Simulation summary

Task: estimate the PET-OMat-S (machine-learned potential) result for tetragonal Ni7PdSi4 [I-42m].
Answer: stiffness matrix element C44 60.13 GPa, polycrystalline Poisson's ratio ν (Hill average) 0.374, polycrystalline P-wave velocity 5.685 km/s, v_t (polycrystal) 2.547 km/s and θ_D from elastic constants 365.1 K

Q: What does PBEsol+U give for tetragonal TmBi2O4Br [P4/mmm] (-0.75% biaxial strain in the (001) plane) (remark: doubtful: the run may have ended in a false, metastable or unconverged electronic or spin state)?
A: The net magnetization is 0.2 μB/atom.